First-principles data

Task: estimate the r2SCAN result for Al4C2SeS in I-4.
Answer: hole mass in the heaviest direction 0.99 mₑ, holes' distance to the next band at their edge 0.00 eV, holes' least distance to the next band, among the states near their edge 0.00 eV and distance from the holes' edge to the other spin's 0.00 eV

Task: estimate the r2SCAN result for CsTaN2 in I-42d.
Answer: formation energy -1.13 eV/atom

Task: estimate the HSEsol result for AgCuAl2Te4 in I-4.
Answer: formation energy -0.47 eV/atom

Task: estimate the r2SCAN result for YCu6Si2 in P4/mmm.
Answer: volume 13.8 Å³/atom